Simulation summary

Within Boltzmann equation in r²SCAN+U, monoclinic MgWO4 is found to have a share of the lattice thermal conductivity that is tunnelling between modes at 300 K by the Boltzmann equation in r2SCAN+U of 4.40 %, a ratio of the best direction's lattice thermal conductivity to the worst's at 300 K by the Boltzmann equation in r2SCAN+U of 1.90, a lattice thermal conductivity in its worst direction at 300 K by the Boltzmann equation in r2SCAN+U of 5.56 W/(m K), a mean width of the phonons, as a share of their frequency, at 300 K by the Boltzmann equation in r2SCAN+U of 1.55 % and a mean lattice thermal conductivity at 300 K by the Boltzmann equation in r2SCAN+U of 7.74 W/(m K).

Within Boltzmann equation in r²SCAN+U, rhombohedral AlCrO3 (R-3, No. 148) is found to have a share of the lattice thermal conductivity that is tunnelling between modes at 300 K by the Boltzmann equation in r2SCAN+U of 1.00 % and a mean width of the phonons, as a share of their frequency, at 300 K by the Boltzmann equation in r2SCAN+U of 0.60 %.

Within Boltzmann equation in r²SCAN+U, triclinic Fe13O15 (P-1, No. 2) is found to have a share of the lattice thermal conductivity that is tunnelling between modes at 300 K by the Boltzmann equation in r2SCAN+U of 20.06 % and a mean width of the phonons, as a share of their frequency, at 300 K by the Boltzmann equation in r2SCAN+U of 3.35 %.

triclinic CuV2O6 (P-1, No. 2) was studied in Boltzmann equation in r²SCAN+U, where its share of the lattice thermal conductivity that is tunnelling between modes at 300 K by the Boltzmann equation in r2SCAN+U equals 7.59 % and its mean width of the phonons, as a share of their frequency, at 300 K by the Boltzmann equation in r2SCAN+U equals 2.79 %.

trigonal FePtSbO6 (P-31c, No. 163) was studied in Boltzmann equation in r²SCAN+U, where its share of the lattice thermal conductivity that is tunnelling between modes at 300 K by the Boltzmann equation in r2SCAN+U equals 3.30 % and its mean width of the phonons, as a share of their frequency, at 300 K by the Boltzmann equation in r2SCAN+U equals 0.80 %.

popovite (Cu5O2(AsO4)2) was studied in Boltzmann equation in r²SCAN+U, where its share of the lattice thermal conductivity that is tunnelling between modes at 300 K by the Boltzmann equation in r2SCAN+U equals 18.00 % and its mean width of the phonons, as a share of their frequency, in r2SCAN+U at 300 K equals 4.0 %.

Within Boltzmann equation in r²SCAN+U, rhombohedral CaNi(CO3)2 (R-3, No. 148) is found to have a share of the lattice thermal conductivity that is tunnelling between modes at 300 K by the Boltzmann equation in r2SCAN+U of 5.00 % and a mean width of the phonons, as a share of their frequency, at 300 K by the Boltzmann equation in r2SCAN+U of 1.70 %.

tetragonal Cu2CdO4 (I41/a, No. 88) was studied in Boltzmann equation in r²SCAN+U, where its share of the lattice thermal conductivity that is tunnelling between modes at 300 K by the Boltzmann equation in r2SCAN+U equals 3.93 %, its ratio of the best direction's lattice thermal conductivity to the worst's at 300 K by the Boltzmann equation in r2SCAN+U equals 1.26, its lattice thermal conductivity in its worst direction at 300 K by the Boltzmann equation in r2SCAN+U equals 8.50 W/(m K), its mean width of the phonons, as a share of their frequency, at 300 K by the Boltzmann equation in r2SCAN+U equals 1.48 % and its mean lattice thermal conductivity in r2SCAN+U at 300 K equals 9.20 W/(m K).

calcite-type MnCO3 was studied in Boltzmann equation in r²SCAN+U, where its share of the lattice thermal conductivity that is tunnelling between modes at 300 K by the Boltzmann equation in r2SCAN+U equals 5.76 % and its mean width of the phonons, as a share of their frequency, at 300 K by the Boltzmann equation in r2SCAN+U equals 1.74 %.

orthorhombic LiMnVO4 (Cmcm, No. 63) was studied in Boltzmann equation in r²SCAN+U, where its share of the lattice thermal conductivity that is tunnelling between modes at 300 K by the Boltzmann equation in r2SCAN+U equals 6.80 % and its mean width of the phonons, as a share of their frequency, at 300 K by the Boltzmann equation in r2SCAN+U equals 4.21 %.

Within Boltzmann equation in r²SCAN+U, monoclinic CaLaFeTaO6 (Pc, No. 7) is found to have a share of the lattice thermal conductivity that is tunnelling between modes at 300 K by the Boltzmann equation in r2SCAN+U of 17.72 % and a mean width of the phonons, as a share of their frequency, at 300 K by the Boltzmann equation in r2SCAN+U of 3.05 %.

Within Boltzmann equation in r²SCAN+U, Cu6MoO8 (R-3) is found to have a share of the lattice thermal conductivity that is tunnelling between modes at 300 K by the Boltzmann equation in r2SCAN+U of 2.23 % and a mean width of the phonons, as a share of their frequency, at 300 K by the Boltzmann equation in r2SCAN+U of 1.04 %.